Computed values

DD-RSH-CAM gives a ruthenium-on-silicon substitution (Ru(Si)) in silicon carbodiimide nitride in #41 a minimum Ru–N interatomic distance in charge state +2 of 1.80 Å, a displacement of Ru from the lattice site in charge state +2 of 0.13 Å, a minimum Ru–N interatomic distance in charge state +1 of 1.81 Å, a displacement of Ru from the lattice site in charge state +1 of 0.16 Å, a minimum Ru–N interatomic distance in charge state 0 of 1.85 Å and a displacement of Ru from the lattice site in charge state 0 of 0.22 Å.